Computed values

Formula, Space group, Theory, Result
Ba3 Nb4 O15 Zr1, "P4bm, No. 100", DFT (r2SCAN), magnitude of the Nb quadrupole coupling constant 71.9 MHz; highest-frequency Nb NQR line 12.0 MHz
Al1 F5 Mn1, "C2/c, No. 15", r2SCAN+U, magnitude of the Al quadrupole coupling constant 5.22 MHz; highest-frequency Al NQR line 1.42 MHz
Cl1 Ga1 Hg2, "P21/m, No. 11", r2SCAN+rVV10, magnitude of the Cl quadrupole coupling constant 3.31 MHz; highest-frequency Cl NQR line 1.66 MHz
Cu2 Hf1, "P6/mmm, No. 191", DFT (r2SCAN), magnitude of the Cu quadrupole coupling constant 35.2 MHz; highest-frequency Cu NQR line 17.6 MHz